formula & system & theory & remark & result \\
\hline
gaseous Al(iBu)⁺ & doublet, cation of: isobutylaluminium & ωB97X-D3(BJ) & - & net Hirshfeld charge on the Al atom 0.71 e; Hirshfeld charge on the isobutyl ligand 0.29 e; net Hirshfeld spin population at the Al site 0.59; Hirshfeld spin population on the isobutyl ligand 0.41 \\
gaseous AlF3(SMe2)⁺ & doublet, in loosely held pieces, cation of: (dimethyl sulfide)trifluoroaluminium & ωB97X-D3(BJ) & - & net Hirshfeld charge on the Al atom 0.89 e; Hirshfeld partial charge on each fluorine atom -0.27 e; net Hirshfeld spin population at the Al site 0.00; minimum Hirshfeld spin population on any F atom 0.00; highest Hirshfeld spin population among the fluorine atoms 0.02 \\
gaseous Al(OEt) & name: ethoxoaluminium & ωB97X-D3(BJ) & - & net Hirshfeld charge on the Al atom 0.24 e; Hirshfeld charge on the ethoxy ligand -0.24 e \\
gaseous AlHEt2⁺ & doublet, cation of: diethylhydridoaluminium & ωB97X-D3(BJ) & - & net Hirshfeld charge on the Al atom 0.70 e; q$_{Hirshfeld}$(terminal H on central Al) -0.10 e; least positive Hirshfeld charge on one ethyl ligand 0.01 e; most positive Hirshfeld charge on one ethyl ligand 0.40 e; net Hirshfeld spin population at the Al site 0.14; Hirshfeld spin population on the terminal H atom bonded to the central Al 0.02 \\
gaseous AlMe3(PMe3) & name: trimethyl(trimethylphosphine)aluminium & ωB97X-D3(BJ) & - & net Hirshfeld charge on the Al atom 0.37 e; Hirshfeld group charge of each methyl ligand -0.24 e; Hirshfeld charge on the trimethylphosphine ligand 0.37 e \\
gaseous AlCl2(NEtMe) & name: dichloro(ethylmethylamido)aluminium & ωB97X-D3(BJ) & - & net Hirshfeld charge on the Al atom 0.55 e; Hirshfeld partial charge on each chlorine atom -0.20 e; net charge on the NEtMe moiety from Hirshfeld population analysis -0.14 e \\
gaseous AlMe(iBu)⁺ & singlet, cation of: isobutyl(methyl)aluminium & ωB97X-D3(BJ) & - & net Hirshfeld charge on the Al atom 0.76 e; q$_{Hirshfeld}$(CH₃) -0.03 e; Hirshfeld charge on the isobutyl ligand 0.27 e \\
gaseous AlMe(NEtMe) & name: (ethylmethylamido)(methyl)aluminium & ωB97X-D3(BJ) & - & net Hirshfeld charge on the Al atom 0.36 e; q$_{Hirshfeld}$(CH₃) -0.17 e; net charge on the NEtMe moiety from Hirshfeld population analysis -0.18 e; net Hirshfeld spin population at the Al site 0.80; Hirshfeld spin population on the methyl ligand 0.12; sum of Hirshfeld atomic spin populations over the ethylmethylamido ligand 0.08 \\
gaseous Al(EtCp)Me2⁺ & doublet, cation of: (ethylcyclopentadienyl)dimethylaluminium & ωB97X-D3(BJ) & - & net Hirshfeld charge on the Al atom 0.57 e; Hirshfeld charge on the EtCp ligand 0.61 e; least positive q$_{Hirshfeld}$ on one Me ligand -0.10 e; highest Hirshfeld charge on any one methyl ligand -0.09 e; net Hirshfeld spin population at the Al site 0.03; Hirshfeld spin population on the ethylcyclopentadienyl ligand 0.85 \\
gaseous AlF3(thf)⁻ & doublet, rearranged, anion of: trifluoro(tetrahydrofuran)aluminium & ωB97X-D3(BJ) & - & net Hirshfeld charge on the Al atom 0.54 e; Hirshfeld partial charge on each fluorine atom -0.38 e; net Hirshfeld spin population at the Al site 0.01; Hirshfeld spin population ρ$_{spin}$ of each F 0.00 \\
gaseous AlI⁻ & doublet, anion of: aluminium monoiodide & ωB97X-D3(BJ) & - & net Hirshfeld charge on the Al atom -0.51 e; net Hirshfeld charge on the I atom -0.49 e; net Hirshfeld spin population at the Al site 0.91; net Hirshfeld spin population at the I site 0.09 \\
gaseous AlF2Br⁺ & doublet, cation of: bromodifluoroaluminium & ωB97X-D3(BJ) & - & net Hirshfeld charge on the Al atom 0.94 e; Hirshfeld partial charge on each fluorine atom -0.23 e; net Hirshfeld charge on the Br atom 0.52 e; net Hirshfeld spin population at the Al site 0.03; Hirshfeld spin population ρ$_{spin}$ of each F 0.01; net Hirshfeld spin population at the Br site 0.96 \\
gaseous AlF(OH) & name: fluoro(hydroxo)aluminium & ωB97X-D3(BJ) & - & net Hirshfeld charge on the Al atom 0.54 e; net Hirshfeld charge on the F atom -0.30 e; Hirshfeld partial charge of the OH fragment -0.23 e; net Hirshfeld spin population at the Al site 0.85; net Hirshfeld spin population at the F site 0.06; Hirshfeld spin population on the hydroxo ligand 0.10 \\
gaseous AlCl2(OH2)⁺ & singlet, cation of: aquadichloroaluminium & ωB97X-D3(BJ) & - & net Hirshfeld charge on the Al atom 0.73 e; Hirshfeld partial charge on each chlorine atom -0.08 e; Hirshfeld charge on the aqua ligand 0.42 e \\
gaseous Al(iBu)3 & name: triisobutylaluminium (TIBA) & ωB97X-D3(BJ) & - & net Hirshfeld charge on the Al atom 0.52 e; Hirshfeld charge on each isobutyl ligand -0.18 e \\
gaseous Al(nPr)Cl2⁻ & doublet, anion of: dichloro(propyl)aluminium & ωB97X-D3(BJ) & - & net Hirshfeld charge on the Al atom 0.10 e; Hirshfeld charge on the propyl ligand -0.36 e; Hirshfeld partial charge on each chlorine atom -0.37 e; net Hirshfeld spin population at the Al site 0.76; Hirshfeld spin population on the propyl ligand 0.10; Hirshfeld spin population ρ$_{spin}$ of each Cl 0.07 \\
gaseous AlH(iPr)⁺ & singlet, cation of: hydrido(isopropyl)aluminium & ωB97X-D3(BJ) & - & net Hirshfeld charge on the Al atom 0.96 e; q$_{Hirshfeld}$(terminal H on central Al) -0.06 e; sum of Hirshfeld atomic charges over the isopropyl group 0.10 e \\
gaseous AlCl3(PMe3)⁻ & doublet, in loosely held pieces, anion of: trichloro(trimethylphosphine)aluminium & ωB97X-D3(BJ) & the ion is at best metastable & net Hirshfeld charge on the Al atom 0.12 e; Hirshfeld q$_{min}$(Cl) -0.35 e; highest net charge on an individual chlorine atom from Hirshfeld population analysis -0.32 e; net Hirshfeld spin population at the Al site 0.76; Hirshfeld spin population ρ$_{spin}$ of each Cl 0.08 \\
gaseous AlMe(dmae) & name: (2-dimethylaminoethoxo)(methyl)aluminium & ωB97X-D3(BJ) & - & net Hirshfeld charge on the Al atom 0.25 e; q$_{Hirshfeld}$(CH₃) -0.23 e; Hirshfeld charge on the 2-dimethylaminoethoxo ligand -0.03 e; net Hirshfeld spin population at the Al site 0.76; Hirshfeld spin population on the methyl ligand 0.11; Hirshfeld spin population on the 2-dimethylaminoethoxo ligand 0.13 \\
gaseous Al(NMe3)⁺ & singlet, cation of: (trimethylamine)aluminium & ωB97X-D3(BJ) & - & net Hirshfeld charge on the Al atom 0.51 e; Hirshfeld charge on the trimethylamine ligand 0.49 e \\
gaseous AlCl3(AsH3) & name: (arsine)trichloroaluminium & ωB97X-D3(BJ) & - & net Hirshfeld charge on the Al atom 0.36 e; Hirshfeld partial charge on each chlorine atom -0.23 e; Hirshfeld charge on the arsine ligand 0.34 e \\
gaseous AlCl2(NH2)⁺ & doublet, cation of: amidodichloroaluminium & ωB97X-D3(BJ) & - & net Hirshfeld charge on the Al atom 0.71 e; Hirshfeld partial charge on each chlorine atom -0.08 e; Hirshfeld partial charge on the amido ligand 0.44 e; net Hirshfeld spin population at the Al site 0.05; Hirshfeld spin population ρ$_{spin}$ of each Cl 0.01; Hirshfeld spin population of the amido group 0.94 \\
gaseous AlMe(OSiMe3)⁺ & singlet, rearranged, cation of: methyl(trimethylsiloxo)aluminium & ωB97X-D3(BJ) & - & net Hirshfeld charge on the Al atom 0.78 e \\
gaseous AlH3(NEtMe2)⁺ & doublet, cation of: (ethyldimethylamine)trihydridoaluminium (DMEAA) & ωB97X-D3(BJ) & - & net Hirshfeld charge on the Al atom 0.51 e; lowest partial atomic charge (Hirshfeld) on a lone hydrogen attached to the central aluminum -0.12 e; highest Hirshfeld charge on a terminal H atom bonded to the central Al 0.00 e; Hirshfeld charge on the ethyldimethylamine ligand 0.61 e; net Hirshfeld spin population at the Al site 0.30; min. Hirshfeld spin pop. per terminal H on central Al 0.00 \\